With PET-OMAD-S (machine-learned potential), we obtain for a 2D sheet of NbW$_4$S$_{10}$ (space group Cm, #8) (1 layer) (remark: doubtful: it includes the strain energy of another functional's geometry) an E$_f$ of -0.95 eV atom⁻¹.
Calculations on L12-ordered Fe$_3$Pt with DFT (PBEsol) yield an E$_f$ of -0.03 eV atom⁻¹.
With DFT (r2SCAN), we obtain for a 2D sheet of ZrSn$_2$Se$_6$ (space group R-3, #148) (1 layer) (remark: doubtful: it includes the strain energy of another functional's geometry) an E$_f$ of -0.72 eV atom⁻¹.
Calculations on Mn4Rh8Al3Si (space group Pm-3m) with SevenNet-0 (machine-learned potential) yield an E$_f$ of -0.67 eV atom⁻¹.
With r2SCAN+SOC, we obtain for YTaGe (space group P4/nmm) an E$_f$ of -0.68 eV atom⁻¹.
Calculations on Ag$_2$SiAs$_2$ (space group I-42d, #122) with DFT (LDA) (remark: doubtful: it includes the strain energy of another functional's geometry) yield an E$_f$ of 0.08 eV atom⁻¹.
With r2SCAN+D3(BJ), we obtain for BaMg$_2$PtAu (space group I4mm, #107) an E$_f$ of -0.72 eV atom⁻¹.
Calculations on Ca$_2$PtAu (space group P4/mmm, #123) with DFT (PBEsol) yield an E$_f$ of -0.79 eV atom⁻¹.